DFT results

At the r²SCAN with semicore states level, the 12 Ga atoms in In-Ga-Zn oxide (amorphous, 1:1:4 metal atomic ratio) (quenched structure 5, no defects) (remark: such values missed their lab check; a learned potential made the glass) shows a site-averaged absolute value of C_Q for ⁷¹Ga (all Ga sites) of 13.3 MHz.